Calculated properties

crystal, case, functional, remark, "log10 reaction rate (s⁻¹ per free site, from gas, 1 Torr, 25 °C)", "log10 reaction rate (s⁻¹ per free site, from gas, 1 Torr, 250 °C)", "log10 reaction rate (s⁻¹ per free site, from gas, 1 Torr, 600 °C)", common logarithm of the rate coefficient in s⁻¹ for crossing the barrier from the adsorbed state at 25 °C, common logarithm of the rate coefficient in s⁻¹ for crossing the barrier from the adsorbed state at 250 °C, common logarithm of the rate coefficient in s⁻¹ for crossing the barrier from the adsorbed state at 600 °C
α-quartz SiO2(10-10) surface with 7.6 vicinal Si-OH groups per nm², "etch step (*O)3SiF + HF(g) → (*O)2SiF2 + *OH (HF breaking the Si-O back bond, with a neighbouring group of the surface as the proton's relay), supercell cross-section 1.31 nm²", transition-state theory on HSE06-D3(BJ)//r2SCAN+rVV10 with a CCSD(T) cluster correction, r2SCAN+rVV10 missed its lab check on barriers, -21.6, -11.6, -6.2, -21.1, -6.9, 0.6